Calculated properties

## hydroxylated monoclinic ZrO2(001) surface (7.5 bridging OH/nm²), reacted acetylacetone (enol) (split into C5H7O2 (on Zr) and H (on O)), θ = 0.93 nm⁻²
r2SCAN on r2SCAN+rVV10 geometries results
remark: other products may be lower
vacuum level with the adsorbate relative to that of the adsorbate-free surface: -0.51 eV

## (101)-oriented alpha-cristobalite SiO2 with 4.9 Q3 Si-OH surface sites per nm², band of the bend of CH bonded to two C and Ru (mixed with the C-C stretch of CH bonded to two C and Ru; the 4th highest in wavenumber of 6 such; 2 modes per cell) at the reacting site after the step O-H* + RuCpEt(CO)2 → O-Ru(C5H5)(CO)2* + C2H6, in-plane cell area of 1.6 nm²
GGA-PBEsol results
remark: such values missed their lab check in r2SCAN+rVV10; the product may have lower forms
intensity-weighted average harmonic wavenumber: 996 cm-1

## zirconium(III) nitride(111) slab in Fm-3m, N termination, N site 2.44 Å deeper than the outermost atom, 15.9 Å slab with Zr-terminated back face, cleaved at a 1.32 Å interplanar gap, geometry optimized with 1×1 periodicity
r²SCAN results
remark: r2SCAN probably overstates the clean faces' magnetism
vertical shift from the bulk lattice site (positive towards the vacuum): -0.11 Å
in-plane displacement from the bulk position: 0.00 Å
net Bader charge: -1.85 e
nearest N–Zr separation: 2.227 Å
atomic magnetic moment: 0.00 μ_B

## hafnium adatom on iridium (100)
r2SCAN+rVV10 results
remark: this method missed its lab check on barriers
lowest hopping diffusion barrier: 1.302 eV
adatom–surface atom exchange barrier, Eex: 1.679 eV

## zircon-type ZrSiO4, Si-site Re
r²SCAN results
remark: this charge state isn't settled
rhenium Bader net charge at a total defect charge of -1: 1.70 e

## SnF4(001), reaction Sn(NH2)* + F* + NH3(g) → Sn(NH2)2* + HF(g) at a top Sn atom (originally bonded to 6 F), 1.65 nm² cell
RPBE//r2SCAN+rVV10 results
remark: not checked against measurements
reaction energy ΔE for taking up the ligand: -0.23 eV

## wurtzite aluminium nitride, Be–Y complex (Be_Al–Y_Al), ground-state configuration in each charge state
r²SCAN results
remark: not checked against measurements
lowest eigenvalue of the elastic dipole tensor in charge state 0 (positive for lattice expansion): 6.3 eV
middle principal value of the elastic dipole tensor Pij at q = 0 (positive = expands the crystal): 8.6 eV
largest principal value of the elastic dipole tensor in charge state 0 (positive for lattice expansion): 13.2 eV

## (10-14) surface of CoCl2 with one extra CoCl2 unit, added Co atom (originally bonded to 4 Cl) carrying 1 DME (DME = 1,2-dimethoxyethane), surface area of 1.49 nm² per cell
r2SCAN+rVV10 results
net Bader charge on the Co atom: 1.20 e
total Bader charge on the ligands: 0.11 e
outward atomic displacement of Co: 0.58 Å
shortest cobalt–surface bond length: 2.21 Å
CN of Co to the surface (remaining bonds, excluding ligands): 3

## C in Fd-3m, Pd on C's site, charge -2, spin 1, about C3v symmetry, nucleus: C with 4 C at 1.49 to 1.57 Å, 2.56 Å from the atom with the most spin, mean of 6 alike
r2SCAN on HSE06 geometries results
site spin magnetisation (Voronoi-cell integration): 0.007 electrons

## CH2CH2I on Cl-precovered Mo(110) (8.9 Cl/nm²), in-plane cell area 1.12 nm²
rev-vdW-DF2 results
remark: this method missed its lab check on clean surfaces; the layer rearranges into a higher form than its reference, and a lower one may exist; an adsorbed state may be short-lived
change in adsorbate binding energy from the clean surface (positive = weakened, negative = strengthened): 1.46 eV

## aqueous cleavage of the Si-O bond of Si(OH)3-OH by water (helped by F⁻), 3 extra explicit H2O, [etchant] = 1 M, associative pathway
ωB97M-V/C-PCM//B3LYP-D4 results
remark: this method missed its lab check; the change with temperature is unreliable
log10(k_Eyring/s⁻¹) per bond at 80 °C with 1 mol/L etchant: -0.9

## O/Nb(110) with 13.0 O atoms nm⁻² adsorbed on the originally clean surface, reaction 1/2 O2(g) → O(surface), surface area of 0.92 nm² per cell
rev-vdW-DF2//r2SCAN+rVV10 results
remark: r2SCAN+rVV10 missed its lab check
cumulative average reaction energy up to this coverage, starting from zero: -4.56 eV
average reaction energy from 9.8 per nm² to this coverage: -4.02 eV

## alpha-Al2O3 in R-3c, F on O's site next to Zn on Al's site, charge +1, spin 1/2, about C1 symmetry, nucleus: Al with 6 O at 1.85 to 1.95 Å, 1.95 Å from the atom with the most spin
DD-PBE0 on HSE06 geometries results
remark: the isotropic part lacks core polarization
²⁷Al isotropic hyperfine coupling constant: -15.2 MHz
²⁷Al anisotropic hyperfine constant b (A∥ = a + 2b): 1.06 MHz

## nitrided SiO2 on (001) silicon, O atom (bonded to 2 Si at 1.62 to 1.64 Å with an angle of 129°; 2.8 Å from the defect's centre; 4.9 Å into the amorphous SiO2 from the interface) at a Si dangling bond (backed by three O) with added OH (charge 0; 5.4 Å into the amorphous SiO2 from the interface) in a stack
HSE06 ΔSCF results
remark: atoms' shifts narrowly missed their lab check; one small model of the interface
XPS binding-energy shift of O 1s from the same atom's defect-free value: 0.35 eV

## ordered Hf0.5Zr0.5O2 in Pc, Ga–vacancy complex (Ga_Hf–v_O), O site, 2 Hf + 1 Zr neighbours at a mean 2.11 Å, net moment 1 μB at charge -2 and 0 μB at charge -3
HSE results
remark: it has rearranged away from the named sites; such values missed their lab check
lattice relaxation energy in charge state -2, starting from the relaxed structure of charge state -3: 0.87 eV
Huang-Rhys parameter for charge state -2, from the relaxed geometry of charge state -3: 34
effective phonon energy ħΩ in charge state -2, along the -2/-3 configuration coordinate: 19 meV
lattice relaxation energy in charge state -3, starting from the relaxed structure of charge state -2: 0.79 eV
Huang-Rhys parameter for charge state -3, from the relaxed geometry of charge state -2: 27
effective phonon energy ħΩ in charge state -3, along the -2/-3 configuration coordinate: 21 meV

## single S adatom on clean NiAl(110)
RPBE results
remark: the same calculation in r2SCAN+rVV10 missed its lab check on barriers
lowest hopping diffusion barrier: 0.521 eV

## Ia-3 In2O3 with 9.5×10²⁰ Bi atoms/cm³ occupying 3.12% of the In positions, periodic neutral impurity centers of point group -3, first coordination shell of 6 O, pristine r2SCAN lattice vectors, non-SOC calculation
HSE06 on r2SCAN geometries results
remark: not checked against measurements; another form is close in energy, and other methods may prefer it
mean position of the Bi p level within the conduction band, referenced to Ev: 5.89 eV
bottom of the Bi p level in the conduction band (above the valence band edge): 5.80 eV
maximum energy of the Bi p level in the conduction band, relative to the valence band maximum: 5.93 eV
percentage filling of the Bi-p level within the conduction band: 0.0 %
share on Bi of the Bi p level in the conduction band: 32 %

## bare GaAs(110), C atom (bonded to 3 H and Ga; C-Ga 1.96 Å) of intact adsorbed GaMe3, coverage 0.74 per nm²
r2SCAN on r2SCAN+rVV10 geometries results
remark: at best metastable, as a reacted form is lower
C Bader charge (ground state): -0.42 e
Bader charge of C with the core hole (hole charge included): -1.20 e
adsorbate Bader electron gain in the core-hole state (overstates charge transfer): 0.21

## the gas-phase insertion RuCl4 + SiCl2 → Ru(SiCl3)Cl3
ωB97X-D3(BJ) results
remark: a ground state's spin is unsure
Ru–Cl interatomic distance for the bond that reacts in the first reactant: 2.16 Å
Ru–Cl Mayer bond order in the first reactant (reacting bond): 1.10
net charge on the Ru atom in reactant 1 by Hirshfeld partitioning: 0.51 e

## HfO2 on GaN(0001), N atom (bonded to 1 O at 1.48 Å and 3 Ga at 1.95 to 1.99 Å; 0.0 Å from the defect's centre; 0.9 Å into the GaN from the interface at the N face (000-1) of GaN) at an N dangling bond (backed by three Ga) (charge +1; 0.9 Å into the GaN from the interface at the N face (000-1) of GaN) in a stack
HSE06 ΔSCF results
remark: atoms' shifts narrowly missed their lab check; one small model of the interface; the defect has rebonded away from its first site
XPS binding-energy shift of N 1s from the same atom's defect-free value: 1.40 eV

## HBr-modified a-InGaZnO4 (1.7 HBr per nm² added to the bare surface), recoil ejection of Br from the surface, Br knocked outward at 0° to the surface normal, starting 0.52 Å below the highest atom, 1 Br-Ga bond to the substrate, 1.16 nm² supercell at 0 K
r2SCAN molecular dynamics results
remark: not checked against measurements; a learned potential made the glass
outward kinetic energy of escaped bromine (estimated, 4.917 eV recoil): 0.11 eV
outward kinetic energy of escaped bromine (estimated, 5.836 eV recoil): 1.28 eV

## a-HfO2-coated WS2 monolayer, Hf atom (bonded to 1 F at 1.91 Å and 6 O at 2.00 to 2.70 Å; bonded to the added F; 3.2 Å into the amorphous HfO2 from the interface) at an O dangling bond (backed by one Hf) with F in place of the O (charge 0; 1.5 Å into the amorphous HfO2 from the interface) in a stack
PBEsol ΔSCF on HSE06+D3(BJ) geometries results
remark: atoms' shifts narrowly missed their lab check; one small model of the interface; the frozen core made Hf's shifts 21% too large in test molecules
Hf 4f binding energy shift relative to the average inside the defect-free amorphous HfO2: 0.27 eV
initial-state contribution to the Hf 4f core-level shift relative to the mean line position inside defect-free amorphous HfO2: 0.11 eV
core-hole relaxation contribution to the Hf 4f chemical shift vs. the defect-free a-HfO2 interior average: 0.16 eV

## Ru(0001), with a quarter layer of O in hcp hollows (2×2), C atom (in C6H6, which has no bond to the surface; bonded to H and 2 C; one of 6 alike) of reacted (benzene)(1,3-cyclohexadiene)ruthenium (split into C6H8Ru (on O and Ru) and C6H6 (with no bond to the surface)), coverage 0.99 per nm²
r2SCAN ΔSCF on r2SCAN+rVV10 geometries results
remark: not checked against measurements; other products may be lower
initial-state part of the C 1s shift (relative to C bonded to H, 2 C and Ru in gaseous Ru(C6H6)(chd), a mean over 6 such atoms, after adding the adsorbate-free surface's work function): 0.84 eV

## amorphous ternary oxide containing indium and zinc in a mole ratio of 1 to 2, O atom (bonded to 1 In and 3 Zn; 3.19 Å from the defect) at an O vacancy holding two H (charge +2; as one H on metal and a hydroxyl; the missing O was bonded to 2 In and 2 Zn; nearest metals Zn at 1.9 Å, In at 2.4 Å, Zn at 2.7 Å, In at 2.7 Å and Zn at 3.1 Å)
r²SCAN results
remark: such values missed their lab check; a learned potential made the glass
¹⁷O quadrupole coupling C_Q (eQV_zz/h): -2.94 MHz
quadrupolar asymmetry parameter ηQ: 0.79